| crystal | symmetry | system | method | remark | result |
|---|---|---|---|---|---|
| CaCoF4 | I41/a, no. 88 | - | PBEsol+DMFT | - | computed VBM–CBM gap 7.37 eV |
| Y3FeAl3Sn2 (10-10) | P-62m, no. 189 | 6.2 Å thin film | DFT-PBEsol | - | computed VBM–CBM gap 0.00 eV |
| K2IrO4 | C2/m | (001) surface, 5.8 Å film | DFT-PBEsol | - | surface energy γ 0.38 J/m2 |
| Ba2Hf3O8 (110) | C2/m, no. 12 | 11.4 Å thin film | DFT-PBEsol | - | E_vac − E_CBM 1.46 eV |
| Nb3Cu2 (110) | I4/mmm, no. 139 | 4.6 Å thin film | DFT-r2SCAN | - | ⟨dNN⟩ 2.582 angstrom; film thickness measured between the outermost atomic centers 2.223 angstrom; shortest nearest-neighbor distance 2.513 angstrom |
| HfAgCuIn (110) | F-43m, no. 216 | 13.8 Å thin film | MS1 | doubtful: the cells may differ in a second way, such as a distortion that only some of them made, so their differences needn't come from the stated change | vacuum work function 4.24 eV |
| Mg5Ni | P-62m, no. 189 | neutral Mg-on-Ni antisite (Mg_{Ni}), in the nickel-rich limit, using a cell of 36 atoms | DFT-PBEsol | - | formation enthalpy 0.04 eV |
| Zr4TaN4 (001) | I4/m, no. 87 | 9.2 Å thin film | DFT-PBEsol | - | DOS near EF (about ±0.2 eV) 0.367 states/eV per atom |
| Rb2NaAlH6 | Fm-3m | Ge substituting for Al, 1 in 4 | DFT-PBEsol | doubtful | net spin magnetisation per cell 0.481 Bohr magnetons; maximum spin magnetic moment on a single atom 0.048 Bohr magnetons |
| ZrRhGe (010) | Pnma, no. 62 | 4.0 Å thin film | DFT-r2SCAN | - | ⟨dNN⟩ 2.538 angstrom; film thickness measured between the outermost atomic centers 2.767 angstrom; shortest nearest-neighbor distance 2.498 angstrom |
| HfAuAg | P4/mmm, no. 123 | - | vdW-DF | doubtful: it includes the strain energy of another functional's geometry | formation energy per atom -0.21 eV per atom |
| RhPtNiAl3 (110) | P4mm, no. 99 | 8.3 Å thin film | DFT-r2SCAN | - | surface energy γ 1.59 J/m2 |
| CaMg3 | P63/mmc | (10-11) surface, 15.7 Å film | HISS | - | DOS near EF (about ±0.2 eV) 0.510 states/eV per atom |
| TaWMo2 | Immm, no. 71 | - | r2SCAN+SOC | - | DOS near EF (about ±0.2 eV) 0.386 states/eV per atom; Fermi velocity averaged over the Fermi surface 7.556 10⁵ m/s |
| SnGe (0001) | P63/mmc, no. 194 | H-passivated thin film, t = 7.1 Å | DFT-r2SCAN | - | ionization potential 4.71 eV |
| V2PtSi2 | P4/mbm, no. 127 | - | vdW-DF3-opt2 | - | volume per atom 13.4 A^3/atom |
| NiAs-type NbS (10-10) | - | 8.5 Å thin film | mBEEF | - | vacuum work function 4.22 eV |
| K4Ca4As3P | I4mm, no. 107 | - | MS0 | doubtful: it includes the strain energy of another functional's geometry | formation energy per atom -0.90 eV per atom |
| La2RuSi | R3m | (11-20) surface, 10.4 Å film | DFT (LDA) | - | DOS near EF (about ±0.2 eV) 1.036 states/eV per atom |
| LuVO3 | Pnma | (001) surface, 5.1 Å film | DFT-PBEsol | - | magnetic moment per atom 0.40 μB/atom |
| TiC2O6 | P21/c | - | DFT (LDA) | - | computed width of the largest electronic gap close to EF 1.797 eV; computed ε(lowest unoccupied) − ε(highest occupied) 1.797 eV |
| K2BF6 (010) | Cm, no. 8 | 5.2 Å thin film | PET-MAD-S 1.6 (machine-learned potential) | - | surface energy γ 0.14 J/m2 |
| K3CuC4N4 | R3c, no. 161 | neutral Cu vacancy (V_{Cu}), 48-atom host supercell | DD-r2SCANH | - | computed width of the largest electronic gap close to EF 3.304 eV; computed ε(lowest unoccupied) − ε(highest occupied) 3.266 eV; net spin magnetisation per cell 1 Bohr magnetons; maximum spin magnetic moment on a single atom 0.795 Bohr magnetons |
| AgCu8 | R-3, no. 148 | - | DFT-HSE06 | - | computed VBM–CBM gap 0.00 eV |